When a Cl atom (bonded to In, and to Hf of the surface; one of 2 alike) of intact adsorbed InCl3 on hydroxylated monoclinic HfO2(-111), with 2.3 terminal OH and 2.3 bridging OH per nm² (coverage 0.76 per nm²) is calculated with PBEsol ΔSCF on r2SCAN+rVV10 geometries (remark: not checked against measurements), the core-level Cl 2p3/2 binding-energy shift (relative to Cl bonded to In in gaseous InCl3) is -2.20 eV.